Compound & Space group & Method & Magnetization M [μB/atom] \\
\hline
tetragonal ordered Mg0.5Cd0.5SiAs2 & I-4, No. 82 & HSE06 & 0.0 \\
orthorhombic YInSn2 & Cmmm, No. 65 & r²SCAN & 0.0 \\
La6Ga11TaO28 & C2 & r²SCAN & 0.0 \\
LuGaO3 & P63cm & r²SCANh & 0.0 \\
rhombohedral La4Mg3Al & R-3m, No. 166 & r²SCAN & 0.0 \\
rhombohedral ordered Mg0.75Hg0.25Te & R3m, No. 160 & r²SCAN+rVV10 & 0.0 \\
hexagonal SrIn12O19 & P6_3/mmc, No. 194 & r²SCAN & 0.0 \\
cubic PaZrTc2 & Fm-3m, No. 225 & r²SCAN & 0.0 \\
melilite-type Ca2ZnGe2O7 & - & r²SCAN & 0.0 \\
orthorhombic Mg11Mn2O13 & Immm, No. 71 & r²SCAN+U & 0.0 \\
rhombohedral TiVO3 & R3c, No. 161 & r²SCAN+U & 0.0 \\
K2NiF4-type Sr2MoO4 & - & r²SCAN & 0.0 \\